bare TiN(100), reaction Ru(cymene)(chd) → Ru(cymene)* + chd* (Ru(cymene)(chd) = (1,3-cyclohexadiene)(p-cymene)ruthenium) at a full inhibitor layer of butanethiol (bound by BuSH → C4H9S* + ½ H2; 5.6 per nm²), 1.78 nm² cell; optB88-vdW//r2SCAN+rVV10 (remark: not checked against measurements; a structure isn't fully relaxed; a surface atom is drawn up, over an unknown barrier; its electronic state is in doubt; the inhibitors move aside, over an unknown barrier; the reference layer relaxed to a lower form; the top may be a constrained point on the way into the layer); apparent barrier (transition state vs. separated reactants): 8.22 eV
amorphous SiO₂ surface with an OH density of 4.1 nm⁻², reaction CCTBA → Co2(CO)5(C6H10)* + CO (CCTBA = dicobalt hexacarbonyl tert-butylacetylene) at a full inhibitor layer of (dimethylamino)trimethylsilane (bound by SiMe3(NMe2) + H* → SiC3H9* + C2H7N; 2.8 per nm²), 1.45 nm² cell, gas at 10 Pa; transition-state theory on rev-vdW-DF2//r2SCAN+rVV10 (remark: not checked against measurements; from a constrained structure, not a true saddle; one patch of a glass that a learned potential made; the final products' energy is unknown; the slab has a lower form; with estimated vibrations); log10 of the net rate per site in s⁻¹ at 150 °C, for this reaction in the absence of competing ones: -46.7; log10 of the net rate per site in s⁻¹ at 250 °C, for this reaction in the absence of competing ones: -37.9; log10 of the net rate per site in s⁻¹ at 350 °C, for this reaction in the absence of competing ones: -31.9
amorphous HfO2 with 6.7 OH per nm², reaction O-H* + HfCp(OMe)3 → O-Hf(OMe)3* + CpH (HfCp(OMe)3 = (cyclopentadienyl)trimethoxohafnium) at a full inhibitor layer of aniline (bound by aniline + OH* → C6H6N* + H2O; 4.2 per nm²), 1.19 nm² cell, gas at 10 Pa; transition-state theory on HSE06-D3(BJ)//r2SCAN+rVV10 (remark: not checked against measurements; from a constrained structure, not a true saddle; one patch of a glass that a learned potential made; with estimated vibrations); log10 of the rate constant from the adsorbed state in s⁻¹ at 250 °C: -29.4
bare (111) face of copper, reaction HfCp(NMe2)3 → C11H22HfN3* + H* (by C-H scission; HfCp(NMe2)3 = (cyclopentadienyl)tris(dimethylamido)hafnium) at a full inhibitor layer of thiophene (bound by thiophene → C4H3S* + ½ H2; 4.7 per nm²), 1.48 nm² cell; r2SCAN+rVV10 (remark: not checked against measurements; a product has no bond to the surface, and might desorb); ΔE_rxn (separated reactants → adsorbed products): 0.72 eV
bare (110) face of tungsten, reaction Mo(MeCp)(CO)2(NO) → Mo(MeCp)(CO)2(NO)* (between the inhibitors; Mo(MeCp)(CO)2(NO) = dicarbonyl(methylcyclopentadienyl)(nitrosyl)molybdenum) at a full inhibitor layer of butanethiol (bound by BuSH → C4H9S* + ½ H2; 6.1 per nm²), less one molecule per cell,, 1.48 nm² cell, gas at 10 Pa; transition-state theory on optB88-vdW//r2SCAN+rVV10 (remark: not checked against measurements; from a constrained structure, not a true saddle; the reference layer relaxed to a lower form; the top may be a constrained point on the way into the layer; with estimated vibrations); log10 of the net rate per site in s⁻¹ at 150 °C, for this reaction in the absence of competing ones: -11.7; log10 of the net rate per site in s⁻¹ at 250 °C, for this reaction in the absence of competing ones: -9.9; log10 of the net rate per site in s⁻¹ at 350 °C, for this reaction in the absence of competing ones: -8.6
bare (0001) face of ruthenium, HfCl4 adsorbed on a full inhibitor layer of 1,3-diisopropylimidazol-2-ylidene (bound by IiPr → C9H15N2* + ½ H2; 1.9 per nm²), less one molecule per cell,, 1.57 nm² cell; transition-state theory on optB88-vdW//r2SCAN+rVV10 (remark: not checked against measurements; with estimated vibrations); Ea(molecular desorption, 250 °C) in the Arrhenius rate law: 2.77 eV; log10 k_des (k_des in s⁻¹) for desorption of the intact molecule at 150 °C: -15.4; log10 k_des (k_des in s⁻¹) for desorption of the intact molecule at 250 °C: -9.1; log10 k_des (k_des in s⁻¹) for desorption of the intact molecule at 350 °C: -4.8
native oxide of molybdenum, modeled as amorphous MoO₃ with 4.1 OH per nm², reaction O-H* + Ru(EtCp)2 → O-Ru(EtCp)* + EtCpH (Ru(EtCp)2 = bis(ethylcyclopentadienyl)ruthenium) at a full inhibitor layer of butanethiol (bound by BuSH + OH* → C4H9S* + H2O; 4.1 per nm²), less one molecule per cell,, 1.46 nm² cell; r2SCAN+rVV10 (remark: not checked against measurements; a spectator ligand has slipped on or left its metal; from a constrained structure, not a true saddle; one patch of a glass that a learned potential made); apparent barrier (transition state vs. separated reactants): 0.88 eV; ΔE‡ (from the adsorbed state): 1.87 eV; increase in TS energy caused by the inhibitor, relative to the uninhibited surface, each at its best site: 1.01 eV